First-principles data

| compound | space group | system | theory | remark | result | expt. |
|---|---|---|---|---|---|---|
| ordered Ir3Si0.5Ge0.5 | I-42m | [001] axis strained by +2.25%, remaining dimensions unchanged | PBEsol | - | wavenumber of the lowest-lying optical phonon at the Brillouin zone centre (negative if imaginary) 60.69 cm-1 | - |
| GaTeH | P-1 | - | rVV10 | - | calculated minimum direct band gap 1.086 eV | - |
| Ta3W2 | I4/mmm | at the lattice parameters of Ta3Nb2 | r2SCAN | - | phonon-limited basal-plane resistivity at 300 K 12.21 uOhm cm; ρc (phonon-limited, 300 K) 19.94 uOhm cm; λe-ph 0.629; conduction-electron mean free path at 300 K 5.950 nm | unstrained Ta0.6W0.4 (alloy, Im-3m): resistivity = 31 μΩ cm (polycrystal, powder metallurgy, read from smoothed curve) |
| Hg3SSe2 | P3m1 | at 2 gigapascals | PBEsol | - | wavenumber of the lowest-lying optical phonon at the Brillouin zone centre (negative if imaginary) 14.71 cm-1 | - |
| La2NiGa3 | Pmm2 | - | HSEsol | - | volume per atom 22 Å^3/atom | - |
| In6AlAs6Sb | R3m | at 2 gigapascals | r2SCAN | - | volume per atom 28 Å^3/atom | - |
| chalcopyrite-type CuPN2 | - | ε_biax = -0.8% in the (110) plane | PBEsol | - | wavenumber of the lowest-lying optical phonon at the Brillouin zone centre (negative if imaginary) 116.3 cm-1; ε∞ (isotropic average) 6.857; direction-averaged n(0) 2.619 | - |
| Pt2NiZn | Cmmm | - | HSE12s | doubtful: the cell isn't fully relaxed; without LO-TO splitting | ω_max(Γ) 244 cm-1 | - |